Si: silicon with 3 Si removed, in charge state −1, structure f1a4c1 / PBEsol / E − E_start -0.73 eV